* Bi8HgCd7Se20 [#156], spin-unpolarized: r2SCAN+rVV10 formation energy -0.5 eV/atom
* scheelite-type BaMoO4 (001): G₀W₀@r2SCAN, with the vacuum from r2SCAN electron affinity by G0W0 at the most stable face 1.88 eV, ionisation energy by G0W0 at the most stable face 8.48 eV
* NdSbSe [Pnma], (211) surface: r2SCAN surface energy 0.6 J/m2
* pyrite-type MgTe2 [#205]: G0W0 with spin-orbit coupling computed band gap 2.1 eV